DFT results

We ran M08-HX on SrCu2SiS3Se in P1 (+1.6% biaxial strain in the (001) plane) and found that its computed smallest direct gap is 5.128 eV.
In the lab, SnS2 (P-3m1) shows a smallest direct gap of 2.88 eV (CdI2 type (C6), direct transition, optical absorption). When 2H-tin disulfide in P-3m1, no. 164 is calculated with DD-r2SCANH, the computed smallest direct gap is 2.999 eV.
When cubic AuGaTi in F-43m, no. 216 ((001) in-plane biaxial strain of -3.6%) is calculated with MS2, the computed smallest direct gap is 0.718 eV.
When Ga0.2Al0.8Sb (alloy, F-43m) is measured, the band gap is 1.49 eV (300 K, cast ingot, p-type 8.6e17 to 2.8e18 cm-3, optical). We ran GW (G0W0@PBEsol) on tetragonal ordered Ga0.2Al0.8Sb in I-4, no. 82 and found that its computed smallest direct gap is 1.823 eV.
We ran DFT-HSE06 on Cd4Hg2S3TeSe2 in Cm (-3.6% biaxial strain in the (001) plane) and found that its computed smallest direct gap is 0.547 eV.
When orthorhombic GaIn2N4Y in Pmm2, no. 25 is calculated with DFT-HSE06, the computed smallest direct gap is 1.781 eV.
When trigonal Al3As2Ga3P4 in P3m1, no. 156 is calculated with DFT-HSE06, the computed smallest direct gap is 2.459 eV.
When trigonal HfPt2SSe5 in P3m1, no. 156 is calculated with r2SCAN+rVV10, the computed smallest direct gap is 0.982 eV.